According to r2SCAN, the (001) Nb3Bi surface in P4/nmm, No. 129 has a surface energy of 0.1 J/m2.

According to the Bethe-Salpeter equation (on r²SCAN's bands), Na3HI2 in Pnma (gap: HSE06) has a lowest singlet exciton binding energy from the Bethe–Salpeter equation of 0.652 eV, an energy offset ΔE of the lowest optically bright exciton from the lowest singlet state of 55 meV, a splitting between the lowest singlet and the first non-dark singlet of 55 meV, a total oscillator strength density of the lowest-lying bright exciton of 0.17 per nm³ and an oscillator strength of the first bright exciton along its strongest polarization direction of 0.5 per nm³.